Computed values

formula & system & theory & remark & ¹H isotropic hyperfine coupling constant [MHz] & principal hyperfine parameter Aii of ¹H (smallest in magnitude) [MHz] & ¹H hyperfine coupling tensor principal component (intermediate in magnitude) [MHz] & principal value of A(¹H) with the largest magnitude [MHz] \\
\hline
Ga2O3 in the amorphous phase & H atom (neighbours Ga at 1.61 Å (which has 4 O), Ga at 1.76 Å (3 O); nearest O at 2.55 and 2.56 Å) at an O vacancy holding one H (charge 0; as H on metal; the missing O was bonded to 3 Ga; nearest metals Ga at 1.7 Å, Ga at 1.8 Å, Ga at 2.1 Å, Ga at 3.4 Å and Ga at 3.4 Å) & LAK on r2SCAN geometries & not checked against measurements; a learned potential made the glass; this form is never the stable one in HSE06 & 116 & 108 & 111 & 130 \\
a-InGaZnO4 cooled at a rate of 270 × 10¹² K/s & H atom (neighbours Zn at 1.71 Å (which has 3 O), Zn at 1.85 Å (4 O); nearest O at 2.50 and 2.57 Å) with the most spin in its sphere at interstitial H (charge 0; as H on metal; nearest metals Zn at 1.7 Å, Zn at 1.9 Å, In at 2.7 Å, Ga at 2.9 Å and Ga at 3.1 Å) & LAK on r2SCAN geometries & a learned potential made the glass; the structure isn't a minimum in HSE06; this form is never the stable one in HSE06 & 612 & 609 & 611 & 615 \\
a-In–Ga–Zn–O with cation ratio In:Ga:Zn = 1:3:6 & H atom (neighbours Zn at 1.66 Å (which has 3 O), Zn at 1.73 Å (3 O); nearest O at 2.52 and 2.53 Å) at interstitial H (charge 0; as H on metal; nearest metals Zn at 1.7 Å, Zn at 1.7 Å, Zn at 2.8 Å, Zn at 3.0 Å and Zn at 3.1 Å) & DFT (r2SCAN) & a learned potential made the glass; the structure isn't a minimum in HSE06; this form is never the stable one in HSE06 & 431 & 430 & 431 & 432 \\
indium gallium oxide (amorphous, 1 In per 1 Ga) & H atom (no metal; nearest O at 2.08 and 2.45 Å; H at 0.760 Å) at an O vacancy holding two H (charge +1; as H2; the missing O was bonded to 1 In and 2 Ga; nearest metals Ga at 1.8 Å, In at 2.1 Å, Ga at 3.0 Å, Ga at 3.0 Å and Ga at 3.2 Å) & LAK on r2SCAN geometries & not checked against measurements; a learned potential made the glass; it may ionize in a larger cell; this form is never the stable one in HSE06 & 76.6 & 74.7 & 75.6 & 79.6 \\
gallium zinc oxide (amorphous, 5 Ga per 1 Zn) & H atom (no metal; nearest O at 2.31 and 2.46 Å) with the most spin in its sphere at an O vacancy holding two H (charge +1; as unbonded H and H on metal; the missing O was bonded to 3 Ga; nearest metals Ga at 1.7 Å, Ga at 2.1 Å, Ga at 2.5 Å, Ga at 3.0 Å and Ga at 3.4 Å) & DFT (r2SCAN) & a learned potential made the glass; this form is never the stable one in HSE06 & 1272 & 1267 & 1273 & 1276 \\
gallium zinc oxide (amorphous, 1 Ga per 1 Zn) & H atom (neighbours Ga at 1.56 Å (which has 2 O), Ga at 1.96 Å (4 O); nearest O at 2.30 and 2.50 Å) at an O vacancy holding one H (charge 0; as H on metal; the missing O was bonded to 1 Ga and 2 Zn; nearest metals Ga at 1.6 Å, Zn at 1.7 Å, Zn at 2.3 Å, Ga at 3.2 Å and Ga at 3.4 Å) & DFT (r2SCAN) & not checked against measurements; a learned potential made the glass; this form is never the stable one in HSE06 & 160 & 158 & 160 & 163 \\
amorphous In-Ga-Zn oxide (In:Ga:Zn = 5:1:6) & H atom (neighbours Zn at 1.78 Å (which has 4 O), Zn at 1.80 Å (4 O), In at 2.09 Å (4 O); nearest O at 2.27 and 2.37 Å) with the most spin in its sphere at interstitial H (charge 0; as H on metal; nearest metals Zn at 1.8 Å, Zn at 1.8 Å, In at 2.1 Å, Zn at 2.9 Å and In at 3.5 Å) & HSE06 on r2SCAN geometries & a learned potential made the glass; the structure isn't a minimum in HSE06; this form is never the stable one in HSE06 & 662 & 660 & 661 & 664 \\
a-In–Ga–Zn–O with cation ratio In:Ga:Zn = 2:1:1 & H atom (neighbours In at 1.86 Å (which has 4 O); nearest O at 2.43 and 2.69 Å) with the most spin in its sphere at interstitial H (charge 0; as H on metal; nearest metals In at 1.9 Å, Ga at 2.5 Å, In at 3.0 Å, Zn at 3.2 Å and In at 3.3 Å) & LAK on r2SCAN geometries & a learned potential made the glass; the structure isn't a minimum in HSE06; this form is never the stable one in HSE06 & 632 & 631 & 631 & 634 \\